Computed values

Task: estimate the DFT-HSE06 result for the (F_i–F_i) defect complex in indium gallium zinc oxide (InGaZnO4) in P2/m (Ga and Zn ordered in rows, charge -1, spin 1/2, about Cs symmetry, nucleus: In with 6 O at 2.15 to 2.24 Å, 4.58 Å from the atom with the most spin, mean of 2 alike) (remark: this charge is never the stable one; the isotropic part lacks core polarization).
Answer: smallest-magnitude principal value of the ¹¹⁵In hyperfine tensor -8.01 MHz, intermediate-magnitude principal value of the ¹¹⁵In hyperfine tensor -13.2 MHz and A(¹¹⁵In) principal value (largest in magnitude) -13.4 MHz

Task: estimate the DFT-HSE06 result for Al on In's site in bixbyite In2O3 in Ia-3 (charge +1, spin 1/2, on the In site with 6 O at a mean 2.19 Å, about C2 symmetry, nucleus: In with 6 O at 2.12 to 2.24 Å, 5.1 Å from the atom with the most spin, mean of 2 alike) (remark: the isotropic part lacks core polarization).
Answer: smallest-magnitude principal value of the ¹¹⁵In hyperfine tensor -7.62 MHz, intermediate-magnitude principal value of the ¹¹⁵In hyperfine tensor -8.69 MHz and A(¹¹⁵In) principal value (largest in magnitude) -8.79 MHz